Computed values

| crystal | system | functional | remark | result |
|---|---|---|---|---|
| melt-quenched amorphous Al2O3–SiO2–Ta2O5 (31.7 mol% Al2O3, 62.1 mol% SiO2, 6.2 mol% Ta2O5) | - | hybrid DFT (HSE06) | a learned potential made the glass | calculated electronic band gap taking tail states into account 5.297 eV |
| amorphous In66Al16Ga11Sn7 oxide | - | r2SCAN+rVV10 | a learned potential made the glass | κ_min (Cahill-Pohl, 300 K) 0.92 W/m-K; Cahill-Pohl lower limit to the thermal conductivity at high T 1.0 W/m-K; longitudinal wave velocity 4.99 km/s; shear sound velocity 2.57 km/s |
| melt-quenched amorphous SiO2–P2O5–Y2O3 (83 mol% SiO2, 10.5 mol% P2O5, 6.4 mol% Y2O3) | - | r2SCAN+rVV10 | a learned potential made the glass | harmonic phonon specific heat at 500 K 0.880 kJ/(kg K); harmonic phonon specific heat at 600 K 0.937 kJ/(kg K) |
| melt-quenched amorphous TiO2–Nb2O5–Ga2O3–ZrO2 (77 mol% TiO2, 9.8 mol% Nb2O5, 5.2 mol% Ga2O3, 8 mol% ZrO2) | - | r2SCAN+rVV10 | a learned potential made the glass | density ρ 4.311 g/cm³; Young's modulus 116.567 GPa; cation coordination number (mean) 5.648; mean bond length ⟨d⟩ 1.961 Å; E_form -3.138 eV atom⁻¹ |
| an amorphous solid of 100.0% C by atoms, at 2.8 g/cm³ | - | r2SCAN+rVV10 | a learned potential made the glass | κ_min (Cahill-Pohl, 300 K) 1.9 W/m-K; Cahill-Pohl lower limit to the thermal conductivity at high T 4.8 W/m-K; longitudinal wave velocity 14.5 km/s; shear sound velocity 8.85 km/s |
| melt-quenched amorphous In2O3–Ga2O3–GeO2 (53.2 mol% In2O3, 27 mol% Ga2O3, 19.8 mol% GeO2) | - | r2SCAN+rVV10 | a learned potential made the glass; this method failed its lab check; its conductivities tend to be low | Allen-Feldman thermal conductivity at 100 K 0.436 W/m-K; Allen-Feldman thermal conductivity at 150 K 0.570 W/m-K; Allen-Feldman thermal conductivity at 200 K 0.662 W/m-K; Allen-Feldman thermal conductivity at 250 K 0.724 W/m-K; Allen-Feldman thermal conductivity at 400 K 0.821 W/m-K; Allen-Feldman thermal conductivity at 500 K 0.850 W/m-K |
| melt-quenched amorphous O66.67Te33.33 | potassium interstitial defect, mean over sites | hybrid DFT (HSE06) | this method failed its lab check; a learned potential made the glass; the carrier often lies away from the defect | (1+/0) charge transition level above the VBM 2.96 eV; (1+/0) charge transition level below the CBM 0.96 eV |
| melt-quenched amorphous As45Se38S17 (at.%) | - | DFT (r2SCAN) | a learned potential made the glass | static dielectric constant 11.449 |